Calculated properties

## SiO2(101) (α-cristobalite, single SiOH: 4.9 nm⁻²), surface O atom (bonded to H and Si, and to Hf of the adsorbate; level with the adsorbate-free surface's top heavy atom) beside the adsorbed product of the step O-Hf(C5H5)(NMe2)2* → O-Hf(C5H5)(NMeCH2)* + HNMe2 (earlier: HfCp(NMe2)3 binds at O-H and loses NMe2 as HNMe2), surface coverage 0.61 nm⁻²
HSE06 ΔSCF on r2SCAN+rVV10 geometries results
remark: its lab check passed, but had no case like this; the product may have lower forms
BE(O 1s) relative to E_vac of the surface prior to adsorption (single-line experimental calibration): 539.44 eV
O 1s CLS relative to the substrate component: 1.49 eV